| Crystal | System | Functional | Remark | Result |
|---|---|---|---|---|
| amorphous HfO2 with 6.7 OH per nm² | reaction OH* + BuSH → SBu* + H2O (BuSH = butanethiol), 1.19 nm² cell, gas at 10 Pa | transition-state theory on optB88-vdW//r2SCAN+rVV10 | r2SCAN+rVV10 missed its lab check on sticking probabilities; one patch of a glass that a learned potential made | Arrhenius activation energy at 250 °C, relative to the adsorbed state 0.58 eV; log10(k/s⁻¹) from the adsorbed state at 250 °C 7.1; decadic logarithm of the reverse reaction rate constant, k in s⁻¹, at 250 °C 9.1; decadic logarithm of the reaction probability per incident molecule at 250 °C -1.3 |
| clean W(110) surface | TaCl5 adsorbed on a full inhibitor layer of aniline (bound by aniline → C6H6N* + ½ H2; 2.7 per nm²), 1.48 nm² of surface per supercell | r2SCAN+rVV10 | not checked against measurements | adsorption energy of the intact molecule, negative when bound -1.31 eV |
| amorphous SiO₂ with 4.1 OH/nm² | reaction [C2H3O2]* + Mo(PhEt)2 → [C2H3O2]Mo(PhEt)* + PhEt (Mo(PhEt)2 = bis(ethylbenzene)molybdenum) at a full inhibitor layer of acetic acid (bound by AcOH + OH* → C2H3O2* + H2O; 3.4 per nm²), less one molecule per cell,, cell footprint 1.45 nm², gas pressure set to 10 Pa | transition-state theory on HSE06-D3(BJ)//r2SCAN+rVV10 | not checked against measurements; a structure isn't fully relaxed; from a constrained structure, not a true saddle; one patch of a glass that a learned potential made; the constraint may raise the top; the products lie above the transition state; the separated products may be too high; the slab has a lower form; with estimated vibrations | log10 of net reaction events per site per second at 150 °C, disregarding competing reactions -17.9; log10 of net reaction events per site per second at 250 °C, disregarding competing reactions -13.8; log10 of net reaction events per site per second at 350 °C, disregarding competing reactions -11.5 |
| bare (100) face of TiN | Si2Cl6 adsorbed on a full inhibitor layer of butanethiol (bound by BuSH → C4H9S* + ½ H2; 5.6 per nm²), less one molecule per cell,, 1.78 nm² of surface per supercell | transition-state theory on optB88-vdW//r2SCAN+rVV10 | not checked against measurements; the reference layer relaxed to a lower form; with estimated vibrations | log10 of the molecular desorption rate constant in s⁻¹ at 250 °C 12.2 |
| clean Ru(0001) surface | reaction CH3S* + H2O → MeSH + OH* at a full inhibitor layer of methanethiol (bound by MeSH → CH3S* + ½ H2; 6.3 per nm²), 1.57 nm² of surface per supercell | r2SCAN+rVV10 | this method missed its lab check on layers' densities and losses | E(adsorbed products) − E(separated reactants) 0.43 eV; reaction energy between isolated reactants and isolated products 1.63 eV; E(separated products) − E(separated reactants), with the surface annealed 1.33 eV; energy required to desorb the gaseous product 1.21 eV |
| clean Cu(111) surface | tris(tert-butoxy)(hydroxy)silane adsorbed, 1.48 nm² of surface per supercell | RPBE//r2SCAN+rVV10 | not checked against measurements | adsorption energy of the intact molecule, negative when bound 0.79 eV |